Calculated properties

[r2SCAN+D3(BJ)] ZrNiAs (space group #63), (001)-plane biaxial strain: -0.8%: longest As–neighbour distance in the first coordination sphere = 2.212 Å, lattice strain perpendicular to the (001) planes = 1.151 %
[r2SCAN] NbAs2 (space group C2/m), -2% biaxial strain in the (100) plane: longest As–neighbour distance in the first coordination sphere = 3.086 Å, lattice strain perpendicular to the (100) planes = 1.078 %